At the DFT (PBEsol) level, Al2BP2As [P3m1, trigonal] shows a lowest zone-center optical phonon frequency (negative if imaginary) of 86.32 cm⁻¹.
At the hybrid DFT (HSE06) level, the CaMnOS(100) surface [Cmc21, orthorhombic] (9.4 Å slab) (remark: not the ground state) shows a calculated electronic band gap of 2.5 eV.
According to r²SCAN+SOC, the Nb2ZnAl3(10-10) surface [P63/mmc, hexagonal] (13.3 Å slab) has a surface formation energy of 2.0 J m⁻².
According to r²SCAN+rVV10, ordered LiTa2.5Nb0.5O8 [Pc, monoclinic] has a cell volume per atom of 11 A^3/atom.
According to PET-OMAD-S (machine-learned potential), HfZrSi4 [P-1] has a G_Hill of 92.77 GPa, an isotropic Young's modulus in the Voigt–Reuss–Hill (VRH) scheme of 224.8 GPa, a largest normal-mode wavenumber at the simulation cell's Brillouin-zone center of 437.7 cm⁻¹, an energy of mixing ΔE_mix (reference states: HfSi2 and ZrSi2, both in space group Cmcm) of 0.761 meV/atom, a ν_VRH of 0.212 and a longitudinal sound speed in the polycrystalline material of 6.216 km s⁻¹.
According to DFT (r2SCAN), the (101) surface of HfMo2Ga2 [P4/mbm] (10.6 Å film) has an average nearest-neighbor distance ⟨dNN⟩ of 2.567 angstrom, a height difference between the highest and lowest nuclei in the film of 9.797 angstrom and a minimum interatomic distance of 2.432 angstrom.
At the GFN1-xTB (tight binding) level, ordered Si3.5Ge2.5C [C2, monoclinic] shows a G_Hill of 53.84 GPa, an isotropic Young's modulus in the Voigt–Reuss–Hill (VRH) scheme of 138.1 GPa, a ν_VRH of 0.282 and a Vickers hardness predicted by an empirical model of 8.130 GPa.
According to DFT (PBEsol), the ordered Ca2AgIn0.5Ga0.5(11-20) surface [R-3m, rhombohedral] (10.4 Å slab) has an average DOS within approximately ±0.2 eV of the Fermi level of 0.746 states/eV per atom.
According to DFT (LDA), the neutral Vac_S defect in pyrite cobalt disulfide (supercell of 24 atoms) has an average DOS within approximately ±0.4 eV of the Fermi level of 0.542 states/eV per atom, a spin polarization near EF of 26.00 %, a total spin moment ms of the cell of 6.167 Bohr magnetons and a largest on-site spin moment of 1.049 Bohr magnetons.
At the DFT (r2SCAN) level, W2Mo7Pt3 [Pm, monoclinic] shows an average DOS within approximately ±0.4 eV of the Fermi level of 0.769 states/eV per atom.
At the AM05 level, the BaPtGa(001) surface [P213, cubic] (3.4 Å slab) (remark: doubtful: it includes the strain energy of another functional's geometry) shows a surface formation energy of 0.9 J m⁻².
According to DFT (r2SCAN), the Rh2Pt3(110) surface [I4/mmm, tetragonal] (5.8 Å slab) has an average nearest-neighbor distance ⟨dNN⟩ of 2.678 angstrom, a height difference between the highest and lowest nuclei in the film of 3.767 angstrom and a minimum interatomic distance of 2.665 angstrom.
According to DFT (r2SCAN), the neutral Vac_Te defect (site 1 of 3) in Sr6SeTe5 [C2/m, monoclinic] (supercell of 36 atoms) has an average outward relaxation of the first-neighbor shell around the defect of -0.058 angstrom and a largest displacement magnitude among host-lattice atoms of 0.086 angstrom.
According to r²SCAN+rVV10, the neutral Vac_Mn defect in Mn2SCl2 [C2/m, monoclinic] (30 atoms per supercell, pure elements as reference) has a defect formation energy of 3.3 eV.
At the r²SCAN+rVV10 level, the Fe_Ni defect in cubic rubidium nickel fluoride [Pm-3m, cubic] (1 out of 6) (remark: doubtful: the run may have ended in a false, metastable or unconverged electronic or spin state) shows a total spin moment ms of the cell of 2 Bohr magnetons and a largest on-site spin moment of 3.530 Bohr magnetons.
At the MACE-MPA-0 (machine-learned potential) level, Sr2CoCuP2 [P-6m2, hexagonal] (remark: without LO-TO splitting) shows a highest-frequency Γ mode without LO–TO splitting of 266 cm⁻¹.